Computed values

isoferroplatinum (FePt3) by CHGNet 0.3.0 (machine-learned potential) (remark: not the ground state; without LO-TO splitting) → highest-frequency Γ mode without LO–TO splitting 148 cm⁻¹